First-principles data

- fluorite-type CuAl2, biaxially strained by +3% in the (001) plane, cell otherwise fixed: EAM (force field) E_strained − E_unstrained 37.26 meV atom⁻¹, average of the two in-plane principal stresses (tension taken as positive) 11.24 GPa
- TiHfSrBaO6 (#216): PBEsol unit-cell parameter a 8.047 angstrom, density 6.976 g/cm3, average nearest-neighbor distance 2.149 angstrom
- CuSe (#131): PBE+D4 calculated band gap 0.00 eV
- vacancy-ordered double perovskite Cs2TeCl6: PBE electron effective mass m* 0.74 m_0
- AlBa2SbO6 (#123): PBEsol calculated band gap 0.41 eV
- Cd2P2O7 (C2/m): PET-MAD-S 1.6 (machine-learned potential) B0 118 GPa
- Pb2Si4As3P3, nanosheet: LDA (remark: doubtful) EA 4.49 eV
- Cd3ZnS4 (Cm): Stillinger-Weber (force field) atomic volume 23.5 Å³/atom
- BiNbBaNaO6 (#216), pressurized to 12 GPa: rSCAN density of electronic states g(E) within roughly 0.2 eV on either side of the Fermi level 0.154 states/eV per atom
- SnSiGe2 (#42), +2% equibiaxial strain in (001): PET-OMAD-S (machine-learned potential) E_strained − E_unstrained 6.513 meV atom⁻¹, average of the two in-plane principal stresses (tension taken as positive) 1.925 GPa
- SnAuCuPd (#25), -2.4% equibiaxial strain in (100): MACE-MPA-0 (machine-learned potential) E_strained − E_unstrained 7.847 meV atom⁻¹, average of the two in-plane principal stresses (tension taken as positive) -3.364 GPa
- InGa2Sb3 (I-4m2): PET-OMat-S (machine-learned potential) (remark: without LO-TO splitting) highest optical phonon frequency at Γ 200 1/cm
- AlGa3Zn2O8 (#166), +0.75% equibiaxial strain in (0001): HSE06@PBE calculated minimum direct band gap 4.596 eV
- Al2GaInSe6 (#146): SCAN calculated minimum direct band gap 0.830 eV
- AlBNP (#187), +1.5% equibiaxial strain in (0001): PET-OMat-S+D3(BJ) (machine-learned potential) atomic volume 14.6 Å³/atom
- CuAu-ordered GaInSb2 (#115): PBE atomic volume 33.1 Å³/atom
- w-BN (P63mc), +2% uniaxial strain along [0001]: non-SCC DFTB (tight binding) E_strained − E_unstrained 5.037 meV atom⁻¹, axial stress under uniaxial loading (tensile positive) 12.09 GPa
- cubic PbTiO3 (Pm-3m): PBE+rVV10L calculated band gap 1.62 eV
- CaCu5-type Co5Gd: r2SCAN+rVV10 (remark: not the ground state) density of electronic states g(E) within roughly 0.2 eV on either side of the Fermi level 1.189 states/eV per atom, spin polarisation in the vicinity of the Fermi level -77.46 %
- Zr3HfN4 (#123): PBEsol atomic volume 11.7 Å³/atom
- IrMn2C2 (#63): PBE atomic volume 10.5 Å³/atom
- thiogallate-type Al2CdS4, pressurized to 6 GPa: PBEsol softest optical mode frequency at q = 0 (negative if unstable) 89.14 1/cm, mean electronic dielectric constant ε∞ 5.804, n_avg (long-wavelength limit, mean over directions) 2.409, birefringence Δn (ne − no) -0.029
- willemite-II Si3N4 (I-43d), +1.5% uniaxial strain along [111]: GLLB-SC (remark: doubtful: the k-points may have missed a band edge, or a crossing of bands) electron effective mass m* 0.78 m_0; vs experiment: Si3N4 (amorphous): electron mass = 0.5 m_e (film, approximate value)
- Sn2ZnMgO6 (#146): rigid-ion Morse (force field) (remark: without LO-TO splitting) highest optical phonon frequency at Γ 753 1/cm